Crystal	Case	Method	Remark	Result
amorphous HfO2 with 6.7×10¹⁴ OH/cm²	reaction O-H* + HfCl4 → O-HfCl3* + HCl at a full inhibitor layer of pinacolborane (bound by HBpin + H* → BC6H12O2* + H2; 3.3 per nm²), less one molecule per cell,, slab cell with a surface area of 1.19 nm²	optB88-vdW//r²SCAN+rVV10	not checked against measurements; one patch of a glass that a learned potential made	ΔE_rxn (separated reactants → adsorbed products) -0.95 eV; reaction energy from the separated reactants to the separated products -0.60 eV
clean W(110)	reaction Hf(MeCp)2Me2 → C14H19Hf* + H* (by C-H scission; Hf(MeCp)2Me2 = dimethylbis(methylcyclopentadienyl)hafnium) at a full inhibitor layer of butanethiol (bound by BuSH → C4H9S* + ½ H2; 6.1 per nm²), slab cell with a surface area of 1.48 nm²	r²SCAN+rVV10	not checked against measurements; from a constrained structure, not a true saddle; the inhibitors move aside, over an unknown barrier	apparent activation energy relative to the separated reactants 6.47 eV; activation barrier relative to the adsorbed state 6.99 eV; increase in TS energy caused by the inhibitor, relative to the uninhibited surface, each at its best site 9.06 eV
amorphous SiO2 with 4.1×10¹⁴ OH/cm²	reaction O-H* + Ru(acac)3 → O-Ru(acac)2* + Hacac (Ru(acac)3 = tris(acetylacetonato)ruthenium) at a full inhibitor layer of bis(dimethylamino)dimethylsilane (bound by SiMe2(NMe2)2 + H* → SiC4H12N* + C2H7N; 2.1 per nm²), less one molecule per cell,, supercell area 1.45 nm², p_gas = 10 Pa	transition-state theory on r²SCAN+rVV10	not checked against measurements; one patch of a glass that a learned potential made; the reference layer relaxed to a lower form; the slab has a lower form; with estimated vibrations	log10 of net reaction events per site per second at 150 °C, disregarding competing reactions -7.3; log10 of net reaction events per site per second at 250 °C, disregarding competing reactions -6.6
bare TiN(100)	bis(1-dimethylamino-2-propoxo)copper adsorbed on a full inhibitor layer of aniline (bound by aniline → C6H6N* + ½ H2; 4.5 per nm²), 1.78 nm² cell	rev-vdW-DF2//r²SCAN+rVV10	not checked against measurements; its electronic state is in doubt	E_ads of the molecule (negative = bound) -0.65 eV
clean Cu(111)	reaction HfCpCl3 → Hf(C5H5)Cl2* + Cl* (HfCpCl3 = trichloro(cyclopentadienyl)hafnium) at a full inhibitor layer of acetic acid (bound by AcOH → C2H3O2* + ½ H2; 6.7 per nm²), less one molecule per cell,, supercell area 1.48 nm², p_gas = 10 Pa	transition-state theory on r²SCAN+rVV10	not checked against measurements; from a constrained structure, not a true saddle; the inhibitors move aside, over an unknown barrier; the product can fall back, so it assumes a further step that takes 1 s; the top may be a constrained point on the way into the layer; with estimated vibrations	log10 of net reaction events per site per second at 150 °C, disregarding competing reactions -3.9; log10 of net reaction events per site per second at 250 °C, disregarding competing reactions -5.8; log10 of net reaction events per site per second at 350 °C, disregarding competing reactions -7.0
O-precovered Ru(0001) (θ = 0.25 ML, hcp hollows, 2×2 structure)	reaction Hf(OtBu)4 → C16H35HfO4* + H* (by C-H scission, on the surface's metal atoms; Hf(OtBu)4 = tetrakis(tert-butoxo)hafnium), slab cell with a surface area of 1.76 nm²	RPBE//r²SCAN+rVV10	r2SCAN+rVV10 missed its lab check on barriers	apparent activation energy relative to the separated reactants 3.58 eV